Simulation summary

Formula; Symmetry; System; Method; Strain normal to the shear plane at 1.4% shear strain [%]; Strain normal to the shear plane at 3.5% shear strain [%]; Strain normal to the shear plane at 7% shear strain [%]; Strain normal to the shear plane at 10.5% shear strain [%]; Strain normal to the shear plane at 14% shear strain [%]; Strain normal to the shear plane at 17.5% shear strain [%]
hexagonal ZnO; P6₃mc; wurtzite phase, sheared on the (0001) plane in the [1-100] direction at a fixed pressure of −2 GPa, remaining stresses relaxed, stress and strain measured from the hydrostatically loaded crystal; r2SCAN meta-GGA; 0.0; 0.0; 0.1; 0.2; 0.3; 0.4